First-principles data

| compound | space group | system | theory | remark | surface energy [J/m²] |
|---|---|---|---|---|---|
| Ba3SiO | Pnma | (121) facet | r²SCAN+rVV10 | perhaps lowered by a distortion | 0.60 |